Calculated properties

| formula | space group | case | method | theoretical E_gap [eV] | experimental value |
|---|---|---|---|---|---|
| orthorhombic WSnO4 | No. 65 | - | r2SCAN | 0.00 | WSnO4 (β, P213): optical gap 2.91 eV (powder, microcubes) |
| triclinic KB3S5 | No. 1 | under uniaxial strain of +1.2% in the [010] direction | r2SCAN+D3(BJ) | 2.90 | - |
| trigonal AgGeBi | No. 156 | - | AM05 | 0.00 | - |
| orthorhombic ordered WSi0.75Ge1.25 | No. 44 | - | HISS+SOC | 0.00 | - |
| trigonal ZnSiN2 | No. 156 | pressure: 9 GPa | AM05 | 1.02 | - |
| monoclinic PbBr3 | No. 12 | applied [100]–[010] shear of +2.25% | HSE06 | 2.82 | - |
| orthorhombic Al4GeHfO10 | No. 38 | pressure: 5 GPa | AM05 | 4.25 | - |
| trigonal Ge2Si | No. 156 | -2.25% equibiaxial strain in (0001), other strain components zero | r2SCAN | 0.55 | - |